Q: What does r2SCAN give for Sc5Pt2Sb [I4/mcm]?
A: The density is 7.25 g/cm³, the energy above competing phases is 24 meV/atom, the cohesive energy is 5.30 eV/atom and the states at Fermi level is 0.65 per eV per atom.

Task: estimate the PBE result for half-Heusler MgPdSb (wavelength: 633, thickness: 10).
Answer: yellowness b* -26, chroma C* 26, share of sunlight that a flat surface absorbs 41 %, share of daylight that a film 10 nm thick passes 64 % and width of the hyperbolic range of photon energy 0.00 eV

Q: What does PBEsol give for Lu3ThSn2C2 [P3m1, #156]?
A: The magnetic moment is 0.0 μB/atom.

Task: estimate the PBE result for Mg2Zr2Se3S2 [P-3m1, #164].
Answer: density 4.34 g/cm³, energy above competing phases 153 meV/atom, cohesive energy 4.54 eV/atom and states at Fermi level 0.71 per eV per atom

Task: estimate the r2SCAN+rVV10 result for Ta3Nb3Te8 [P-6].
Answer: magnetic moment 0.0 μB/atom

Task: estimate the r2SCAN result for Cs2NbO3F [Cm].
Answer: magnetic moment 0.0 μB/atom

Q: What does r2SCAN+rVV10 give for antiperovskite Sc3AlC?
A: The formation energy is -0.7 eV/atom.

Q: What does DD-r2SCANH give for NaBF4 [I41/a]?
A: The excess of the least direct gap over the band gap by DD-r2SCANH is 0.12 eV.